Computed values

| compound | space group | system | method | remark | result |
|---|---|---|---|---|---|
| In$_{3}$Te$_{4}$ | #166 | Sc$_\text{In}$ defect (site 1 of 2), 16.7% Sc | LDA | - | near-Fermi-level density of states (DOS, window half-width ≈ 0.4 eV) 0.344 states/eV per atom |
| BaSrPd2P2 | P-3m1 | Se substituting for P, 1 in 8 | PBEsol | - | near-Fermi-level density of states (DOS, window half-width ≈ 0.4 eV) 0.539 states/eV per atom |
| BaPt$_{2}$Cd$_{4}$ | #136 | Li$_\text{Cd}$ defect, 1 in 16 | PBEsol | - | near-Fermi-level density of states (DOS, window half-width ≈ 0.4 eV) 0.372 states/eV per atom |
| YAuBi$_{2}$ | #123 | Pb$_\text{Bi}$ defect, 1 in 16 | PBEsol | - | near-Fermi-level density of states (DOS, window half-width ≈ 0.4 eV) 0.471 states/eV per atom |
| Zr$_{2}$IrCo | #166 | Vac$_\text{Zr}$[0] defect, 32-atom cell | GAM | - | near-Fermi-level density of states (DOS, window half-width ≈ 0.4 eV) 0.675 states/eV per atom; M$_{tot}$ per cell 0.035 μB; largest on-site spin moment 1.487 μB |
| SrRhCoO6 | P312 | neutral O interstitial, 27-atom cell | r2SCAN-L | - | near-Fermi-level density of states (DOS, window half-width ≈ 0.4 eV) 0.491 states/eV per atom; DOS spin polarization near E$_{F}$ -27.19 %; M$_{tot}$ per cell 9.847 μB; largest on-site spin moment 1.069 μB |
| Ca$_{2}$Au$_{3}$Zn$_{6}$ | #157 | Vac$_\text{Ca}$[0] defect, 33-atom cell | HSE06 | - | near-Fermi-level density of states (DOS, window half-width ≈ 0.4 eV) 0.357 states/eV per atom |
| ScHfN | #156 | Vac$_\text{Hf}$[0] defect, 27-atom cell | r2SCAN+SOC | - | near-Fermi-level density of states (DOS, window half-width ≈ 0.4 eV) 0.659 states/eV per atom |
| hcp Ti | - | Sr$_\text{Ti}$ defect, 3.12% Sr | HSE06 | - | near-Fermi-level density of states (DOS, window half-width ≈ 0.4 eV) 0.698 states/eV per atom |
| Pd$_{6}$AuCu$_{2}$Sn$_{3}$ | #47 | - | r2SCAN+SOC | - | near-Fermi-level density of states (DOS, window half-width ≈ 0.4 eV) 0.426 states/eV per atom |
| cubic ReO$_{3}$ | - | N$_\text{O}$ defect, 8.33% N | SOGGA | - | near-Fermi-level density of states (DOS, window half-width ≈ 0.4 eV) 0.195 states/eV per atom |
| RhP3 | Im-3 | neutral P vacancy, 32-atom cell | HSE06 | - | near-Fermi-level density of states (DOS, window half-width ≈ 0.4 eV) 0.141 states/eV per atom |
| CuMnZrS$_{4}$ | #74 | Te$_\text{S}$ defect (next to 1 Cu, 1 Mn and 2 Zr), 1 in 16 | LDA | - | near-Fermi-level density of states (DOS, window half-width ≈ 0.4 eV) 0.330 states/eV per atom; DOS spin polarization near E$_{F}$ 62.21 %; M$_{tot}$ per cell 15.9 μB; largest on-site spin moment 4.171 μB |
| WMo$_{2}$Ru$_{5}$ | #42 | Mo$_\text{W}$[0] defect, 32-atom cell | HSE06 | - | near-Fermi-level density of states (DOS, window half-width ≈ 0.4 eV) 0.613 states/eV per atom |
| Hf$_{2}$MoN$_{3}$ | #187 | C$_\text{N}$ defect (site 3 of 3), 1 in 24 | r2SCAN | - | near-Fermi-level density of states (DOS, window half-width ≈ 0.4 eV) 0.527 states/eV per atom |
| Hf$_{2}$Zr$_{6}$CN$_{7}$ | #2 | Ti$_\text{Zr}$ defect (site 3 of 3), 1 in 12 | PBEsol | - | near-Fermi-level density of states (DOS, window half-width ≈ 0.4 eV) 0.318 states/eV per atom |
| Ba3Zr2TaO9 | P-3m1 | - | SCAN+rVV10 | - | near-Fermi-level density of states (DOS, window half-width ≈ 0.4 eV) 0.188 states/eV per atom |
| TaCrP | #157 | Vac$_\text{Cr}$[0] defect, 27-atom cell | r2SCAN+rVV10 | doubtful | near-Fermi-level density of states (DOS, window half-width ≈ 0.4 eV) 0.540 states/eV per atom; DOS spin polarization near E$_{F}$ 5.85 %; M$_{tot}$ per cell 1.177 μB; largest on-site spin moment 0.803 μB |
| 2H-TaS$_{2}$ | - | I$_\text{S}$ defect, 1 in 16 | optB86b-vdW | doubtful: the cells may differ in a second way, such as a distortion that only some of them made, so their differences needn't come from the stated change | near-Fermi-level density of states (DOS, window half-width ≈ 0.4 eV) 0.510 states/eV per atom |
| PtSe$_{2}$ | #205 | - | LDA | - | near-Fermi-level density of states (DOS, window half-width ≈ 0.4 eV) 0.593 states/eV per atom |
| inverse Heusler Mn2CoGe | F-43m | neutral Mn-on-Ge antisite, 32-atom cell | r2SCAN+rVV10 | - | near-Fermi-level density of states (DOS, window half-width ≈ 0.4 eV) 0.812 states/eV per atom; DOS spin polarization near E$_{F}$ -28.35 %; M$_{tot}$ per cell 61.19 μB; largest on-site spin moment 3.164 μB |
| Fe$_{3}$As | #223 | - | N12 | - | near-Fermi-level density of states (DOS, window half-width ≈ 0.4 eV) 0.738 states/eV per atom; DOS spin polarization near E$_{F}$ -37.92 %; largest on-site spin moment 2.329 μB |
| TiTaNbMo$_{6}$ | #42 | Hf$_\text{Nb}$ defect, 1 in 4 | r2SCAN+SOC | - | near-Fermi-level density of states (DOS, window half-width ≈ 0.4 eV) 0.709 states/eV per atom |
| LaIrNi$_{2}$ | #160 | - | rev-vdW-DF2 | - | near-Fermi-level density of states (DOS, window half-width ≈ 0.4 eV) 0.843 states/eV per atom |
| 1T-NbTe$_{2}$ | - | Bi$_\text{Te}$ defect, 25% Bi | OFR2 | - | near-Fermi-level density of states (DOS, window half-width ≈ 0.4 eV) 0.672 states/eV per atom |
| Ti$_{4}$GeC$_{2}$Bi | #187 | - | LDA (VWN) | - | near-Fermi-level density of states (DOS, window half-width ≈ 0.4 eV) 0.622 states/eV per atom |
| MoCo$_{3}$Si$_{5}$ | #119 | Si$_\text{Co}$[0] defect (next to 8 Si), 36-atom cell | optPBE-vdW | - | near-Fermi-level density of states (DOS, window half-width ≈ 0.4 eV) 0.356 states/eV per atom |
| La2TiRh4Si3 | C222 | Pb substituting for Si (4-fold site), 1 in 9 | SOGGA | - | near-Fermi-level density of states (DOS, window half-width ≈ 0.4 eV) 0.696 states/eV per atom |
| Sr$_{3}$CuSn$_{3}$ | #2 | H$_\text{i}$[0] defect, 28-atom cell | HSE06 | - | near-Fermi-level density of states (DOS, window half-width ≈ 0.4 eV) 0.298 states/eV per atom |
| ScCrO$_{4}$ | #63 | Mo$_\text{Cr}$ defect, 1 in 6 | AM05 | - | near-Fermi-level density of states (DOS, window half-width ≈ 0.4 eV) 0.346 states/eV per atom; DOS spin polarization near E$_{F}$ 93.26 %; M$_{tot}$ per cell 6 μB; largest on-site spin moment 1.134 μB |
| NbWS$_{2}$Se$_{2}$ | #12 | - | HSE06+D3(BJ) | - | near-Fermi-level density of states (DOS, window half-width ≈ 0.4 eV) 0.342 states/eV per atom |
| HfAuAl | P31m | neutral Hf vacancy, 27-atom cell | r2SCAN | - | near-Fermi-level density of states (DOS, window half-width ≈ 0.4 eV) 0.391 states/eV per atom |